Simulation summary

According to SevenNet-0 (machine-learned potential), RhNiAg4 in Pmmm has a Hill-averaged shear modulus G_H of 14.14 GPa, an E_VRH of 40.70 GPa, a ν_VRH of 0.439, a polycrystalline longitudinal sound velocity of 3.582 km s⁻¹, a transverse sound velocity v_t of the polycrystalline aggregate of 1.178 km s⁻¹ and a Debye temperature from elastic constants of 158.1 K.
According to PBEsol, Ga4In3PAs6 in Cm has a Hill-averaged shear modulus G_H of 35.24 GPa, an E_VRH of 89.24 GPa, a ν_VRH of 0.266, an empirically estimated Vickers hardness of 5.321 GPa, a polycrystalline longitudinal sound velocity of 4.551 km s⁻¹ and a transverse sound velocity v_t of the polycrystalline aggregate of 2.569 km s⁻¹.
According to MACE-MPA-0 (machine-learned potential), MoNb4Ta in Cmmm has a Hill-averaged shear modulus G_H of 30.94 GPa, an E_VRH of 88.15 GPa, a highest Γ-point phonon frequency of the simulation cell of 241.5 cm-1, a mixing energy relative to Nb5Mo and Ta5Mo in the Cmmm structure of 2.387 meV/atom, a ν_VRH of 0.424 and a polycrystalline longitudinal sound velocity of 4.834 km s⁻¹.
At the MACE-MPA-0 (machine-learned potential) level, TiHfNS in R3m shows a Hill-averaged shear modulus G_H of 96.91 GPa, an E_VRH of 243.8 GPa, an elastic stiffness constant C11 of 301.2 GPa, an elastic stiffness constant C12 of 95.69 GPa, an elastic stiffness constant C13 of 109.3 GPa and an elastic stiffness constant C33 of 277.8 GPa.
At the Hartree-Fock level, AlGaSrS4 in P4/nbm shows a Hill-averaged shear modulus G_H of 20.62 GPa, an E_VRH of 51.24 GPa, an elastic stiffness constant C11 of 47.63 GPa, an elastic stiffness constant C12 of 21.95 GPa and an elastic stiffness constant C13 of 13.49 GPa.
According to PET-OMAD-S (machine-learned potential), ScY2CuN in P4/mmm has a Hill-averaged shear modulus G_H of 55.69 GPa, an E_VRH of 138.6 GPa, an elastic stiffness constant C11 of 158.7 GPa, an elastic stiffness constant C12 of 45.77 GPa, an elastic stiffness constant C13 of 51.34 GPa and an elastic stiffness constant C33 of 205.9 GPa.
According to SevenNet-l3i5 (machine-learned potential), YNiZn4 in R3m (remark: doubtful: the cell is unstable against strain in DFT) has a Hill-averaged shear modulus G_H of 12.05 GPa, an E_VRH of 34.52 GPa, an elastic stiffness constant C11 of 95.67 GPa, an elastic stiffness constant C12 of 78.50 GPa, an elastic stiffness constant C13 of 69.96 GPa and an elastic stiffness constant C33 of 144.7 GPa.
At the SevenNet-0 (machine-learned potential) level, BaPt2Ga2 in I4/mmm shows a Hill-averaged shear modulus G_H of 18.08 GPa, an E_VRH of 50.81 GPa, an elastic stiffness constant C11 of 108.8 GPa, an elastic stiffness constant C12 of 65.40 GPa, an elastic stiffness constant C13 of 88.08 GPa and an elastic stiffness constant C33 of 124.8 GPa.
At the SevenNet-l3i5 (machine-learned potential) level, Ir2TaNb5 in P-4m2 shows a Hill-averaged shear modulus G_H of 43.67 GPa, an E_VRH of 123.2 GPa, an elastic stiffness constant C11 of 304.6 GPa, an elastic stiffness constant C12 of 197.0 GPa, an elastic stiffness constant C13 of 195.1 GPa and an elastic stiffness constant C33 of 290.4 GPa.
According to MACE-MPA-0 (machine-learned potential), CuMgBa2 in R3m has a Hill-averaged shear modulus G_H of 5.62 GPa, an E_VRH of 14.18 GPa, an elastic stiffness constant C11 of 18.56 GPa, an elastic stiffness constant C12 of 7.34 GPa, an elastic stiffness constant C13 of 5.17 GPa and an elastic stiffness constant C33 of 17.08 GPa.
At the PET-OMat-S (machine-learned potential) level, SrKP in F-43m shows a Hill-averaged shear modulus G_H of 11.56 GPa, an E_VRH of 30.57 GPa, an elastic stiffness constant C11 of 55.33 GPa, an elastic stiffness constant C12 of 15.39 GPa, an elastic stiffness constant C44 of 7.88 GPa and a ν_VRH of 0.323.
At the PBEsol level, BiInTe2 in R3m shows a Hill-averaged shear modulus G_H of 15.44 GPa, an E_VRH of 39.80 GPa, an elastic stiffness constant C11 of 45.33 GPa, an elastic stiffness constant C12 of 19.51 GPa, an elastic stiffness constant C13 of 24.28 GPa and an elastic stiffness constant C33 of 60.73 GPa.
At the MACE-MPA-0 (machine-learned potential) level, SnY2CaO6 in R3 shows a Hill-averaged shear modulus G_H of 56.62 GPa, an E_VRH of 147.5 GPa, an elastic stiffness constant C11 of 226.4 GPa, an elastic stiffness constant C12 of 112.5 GPa, an elastic stiffness constant C13 of 78.70 GPa and an elastic stiffness constant C33 of 159.1 GPa.
According to PET-OMAD-S (machine-learned potential), SrBaGe in F-43m has a Hill-averaged shear modulus G_H of 10.31 GPa, an E_VRH of 27.17 GPa, an elastic stiffness constant C11 of 52.92 GPa, an elastic stiffness constant C12 of 10.93 GPa, an elastic stiffness constant C44 of 6.12 GPa and a ν_VRH of 0.318.
According to GFN1-xTB (tight binding), Al3P2As in Imm2 has a Hill-averaged shear modulus G_H of 35.36 GPa, an E_VRH of 90.69 GPa, a ν_VRH of 0.282, an empirically estimated Vickers hardness of 5.340 GPa, a polycrystalline longitudinal sound velocity of 6.436 km s⁻¹ and a transverse sound velocity v_t of the polycrystalline aggregate of 3.545 km s⁻¹.
At the r2SCAN level, HfMg4Ge3O12 in P-1 shows a Hill-averaged shear modulus G_H of 116.8 GPa, an E_VRH of 294.2 GPa, a ν_VRH of 0.260, a polycrystalline longitudinal sound velocity of 7.832 km s⁻¹ and a transverse sound velocity v_t of the polycrystalline aggregate of 4.464 km s⁻¹.
According to PET-OMat-S (machine-learned potential), CoRhTa2 in P4/mmm has a Hill-averaged shear modulus G_H of 61.68 GPa, an E_VRH of 168.9 GPa, an elastic stiffness constant C11 of 291.9 GPa, an elastic stiffness constant C12 of 148.0 GPa, an elastic stiffness constant C13 of 185.8 GPa and an elastic stiffness constant C33 of 328.3 GPa.
According to GFN1-xTB (tight binding), Sn6SiGe5 in Cm has a Hill-averaged shear modulus G_H of 24.07 GPa, an E_VRH of 64.51 GPa, a highest Γ-point phonon frequency of the simulation cell of 381.0 cm-1, a mixing energy relative to SnGe and SnSi in the Imm2 structure of -33.48 meV/atom, a ν_VRH of 0.340 and an empirically estimated Vickers hardness of 3.634 GPa.
At the PET-OMat-S+D3(BJ) (machine-learned potential) level, GaAl4Sb5 in Cm shows a Hill-averaged shear modulus G_H of 28.24 GPa, an E_VRH of 71.85 GPa, a ν_VRH of 0.272, an empirically estimated Vickers hardness of 4.264 GPa, a polycrystalline longitudinal sound velocity of 4.482 km s⁻¹ and a transverse sound velocity v_t of the polycrystalline aggregate of 2.507 km s⁻¹.
According to PBEsol, Sr3CdC4N8 in R-3m has a Hill-averaged shear modulus G_H of 15.47 GPa, an E_VRH of 43.15 GPa, an elastic stiffness constant C11 of 89.58 GPa, an elastic stiffness constant C12 of 41.00 GPa, an elastic stiffness constant C13 of 55.73 GPa and an elastic stiffness constant C33 of 166.5 GPa.
At the PET-OMAD-S+D3(BJ) (machine-learned potential) level, Al6P2As3Sb in Pmm2 shows a Hill-averaged shear modulus G_H of 35.70 GPa, an E_VRH of 92.14 GPa, a ν_VRH of 0.291, an empirically estimated Vickers hardness of 5.390 GPa, a polycrystalline longitudinal sound velocity of 5.842 km s⁻¹ and a transverse sound velocity v_t of the polycrystalline aggregate of 3.174 km s⁻¹.
According to PET-OMat-S (machine-learned potential), CdIr2Ba in R-3m has a Hill-averaged shear modulus G_H of 23.31 GPa, an E_VRH of 63.31 GPa, an elastic stiffness constant C11 of 188.1 GPa, an elastic stiffness constant C12 of 108.3 GPa, an elastic stiffness constant C13 of 9.79 GPa and an elastic stiffness constant C33 of 107.1 GPa.
At the PBEsol level, TaNbAu2 in P4/mmm shows a Hill-averaged shear modulus G_H of 75.64 GPa, an E_VRH of 202.5 GPa, an elastic stiffness constant C11 of 256.3 GPa, an elastic stiffness constant C12 of 171.6 GPa, an elastic stiffness constant C13 of 186.6 GPa and an elastic stiffness constant C33 of 292.2 GPa.
According to rVV10, Cu2TeI5Br in P1 has a Hill-averaged shear modulus G_H of 8.07 GPa, an E_VRH of 21.23 GPa, a highest Γ-point phonon frequency of the simulation cell of 187.8 cm-1, a mixing energy relative to Cu2TeBr6 and Cu2TeI6 in the R-3 structure of 2.487 meV/atom and a ν_VRH of 0.315.